Computed values

- AgI (F-43m), started as zinc blende: DFT (PBEsol) signed birefringence (n_ε − n_ω) 0.000; vs experiment: AgI (iodyrite, P63mc): size of the birefringence 0.01 (single crystal, at 589 nm)